Simulation summary

At the r2SCAN+rVV10 level, Gd₂TeS₂ in P-3m1, #164 shows an average on-site force constant of Gd of 120 N/m, an average on-site force constant of Te of 68 N/m and an average on-site force constant of S of 119 N/m.

According to r²SCAN, Rh₃CaB₂ in P6/mmm, #191 has an average on-site force constant of Ca of 79 N/m, an average on-site force constant of Rh of 217 N/m and an average on-site force constant of B of 151 N/m.

At the r2SCAN+U+rVV10 level, IrFeBr₆ in P-31c, #163 shows an average on-site force constant of Fe of 111 N/m, an average on-site force constant of Ir of 308 N/m and an average on-site force constant of Br of 98 N/m.

According to r²SCAN, CaO2 in Pna21 has an average on-site force constant of Ca of 145 N/m and an average on-site force constant of O of 189 N/m.

According to r²SCAN, Ga₄V₂Sc in I4/mmm, #139 has an average on-site force constant of Sc of 109 N/m, an average on-site force constant of V of 168 N/m and an average on-site force constant of Ga of 125 N/m.

According to r²SCAN, Al₅As₃Se₃ in Pmm2, #25 has an average on-site force constant of Al of 166 N/m, an average on-site force constant of As of 182 N/m and an average on-site force constant of Se of 129 N/m.

According to r²SCAN, Sn₆V₆Gd in P6/mmm, #191 has an average on-site force constant of Gd of 117 N/m, an average on-site force constant of V of 137 N/m and an average on-site force constant of Sn of 130 N/m.

According to r²SCAN, CrAsSe in P2₁3, #198 has an average on-site force constant of Cr of 165 N/m, an average on-site force constant of As of 153 N/m and an average on-site force constant of Se of 146 N/m.

At the r2SCAN+rVV10 level, ZrScAgSe₄ in Imma, #74 shows an average on-site force constant of Ag of 64 N/m, an average on-site force constant of Sc of 113 N/m, an average on-site force constant of Zr of 131 N/m and an average on-site force constant of Se of 115 N/m.

At the r2SCAN+rVV10 level, PdCs₂As₂ in Cmcm, #63 shows an average on-site force constant of Cs of 28 N/m, an average on-site force constant of Pd of 120 N/m and an average on-site force constant of As of 117 N/m.

According to r2SCAN+U, VTiO₃ in R3c, #161 has an average on-site force constant of Ti of 284 N/m, an average on-site force constant of V of 250 N/m and an average on-site force constant of O of 195 N/m.

At the r²SCAN level, SnEuF₇ in P2₁, #4 shows an average on-site force constant of Eu of 246 N/m, an average on-site force constant of Sn of 568 N/m and an average on-site force constant of F of 126 N/m.